Calculated properties

Task: estimate the DFT-PBE result for a (010)-oriented surface of Ca2ZnSn (space group Amm2) (thickness t = 8.7 Å).
Answer: nearest-neighbor distance averaged over all atoms 2.932 Å, film thickness (nucleus to nucleus) 6.559 Å and minimum atomic pair distance r_min 2.644 Å

Q: What does PBE+D3(BJ) give for a sheet of Pt2SSe3 (space group C2/m) (1 layer)?
A: The nearest-neighbor distance averaged over all atoms is 2.460 Å, the vertical height h between the lowest and highest atoms is 7.600 Å, the cell parameter a is 3.683 Å and the b is 6.376 Å.